Computed values

With r²SCAN, we obtain for an H atom (neighbours Ga at 1.62 Å (which has 3 O), Zn at 1.97 Å (3 O); nearest O at 2.76 and 2.85 Å) at an O vacancy holding one H (charge 0; as H on metal; the missing O was bonded to 1 Ga and 3 Zn; nearest metals Ga at 2.0 Å, Zn at 2.0 Å, Zn at 2.3 Å, Zn at 2.4 Å and Ga at 3.6 Å) in amorphous oxide of Ga and Zn in the atomic ratio 1:2 (remark: a learned potential made the glass; this form is never the stable one in HSE06) an integrated s spin density within the atom's PAW sphere of 0.010 electrons. With LAK on r2SCAN geometries, we obtain for an In atom (neighbours O at 2.09, 2.13, 2.20 and 2.36 Å; H at 2.02 Å; nearest metal Ga at 3.01 Å; 1.76 Å from the defect) with the most spin in its sphere at an O vacancy holding one H (charge 0; as H on metal; the missing O was bonded to 3 In; nearest metals In at 1.8 Å, In at 2.0 Å, In at 2.2 Å, Zn at 3.1 Å and Zn at 3.3 Å) in low-density amorphous structure of InGaZnO4 at 4.75 grams per cubic centimetre (remark: a learned potential made the glass; it may ionize in a larger cell; this form is never the stable one in HSE06) an integrated s spin density within the atom's PAW sphere of 0.087 electrons, a p contribution to the atom's net spin in its projector augmented-wave (PAW) sphere of 0.062 electrons and a d contribution to the atomic spin moment inside the PAW sphere of 0.005 electrons.